- monoclinic BeB2O4 (Cc): r²SCAN percentage of the positive CTE contribution offset by negative-Grüneisen modes at 300 K (r2SCAN) 0.00 %, orientationally averaged coefficient of linear thermal expansion α_L at 300 K from fully quasiharmonic r²SCAN calculations 3.0 ppm/K
- orthorhombic ordered Cd0.25Zn0.75Se (Pmn21): r²SCAN+rVV10 K_0 64 GPa
- monoclinic Bi14O20(SO4) (Cm): HSE electronic contribution to the dielectric constant 4.53, minimum optical phonon frequency at q = 0 -18 cm⁻¹, ω_max(Γ) with LO–TO splitting 1148 cm⁻¹
- hexagonal VS (P63/mmc): r²SCAN Λ at κ_cum/κ_L = 0.5 (r2SCAN phonon BTE, 300 K) 46.5 nm, r2SCAN four-phonon scattering fraction for heat-carrying modes at 300 K 6 %
- trigonal ZnGeTeO6 (P312): r²SCAN K_0 154 GPa
- cubic RbHgCdF6 (F-43m): r²SCAN (remark: the magnetic order is undecided) maximum on-site magnetic moment 0.07 Bohr magnetons, net magnetization 0.02 T, abs(P(E_F)) 0.00 %
- ScZr2B2N2 (R-3m): phonons alone in PBEsol, at 300 K electron mean free path λ (300 K) 15.7 nm
- hexagonal HgWSe2 (P-6m2): r²SCAN+rVV10 calculated density 9.99 g/cm³, E_coh per atom 4.07 eV atom⁻¹
- rhombohedral HXeF (R3m): HSE calculated band gap E_g 5.32 eV
- triclinic ordered Cd0.5Zn0.5GeAs0.5P1.5 (P1): r²SCAN shear modulus μ 43 GPa, Young's modulus 109 GPa
- (11-20)-oriented rhombohedral BiAsTe3 surface (R3m): r²SCAN+rVV10 γ_surf 0.46 J m⁻²
- BaCu2SnTe2Se2 (P3121): r²SCAN+rVV10 average volume per atom 29.0 Å³ per atom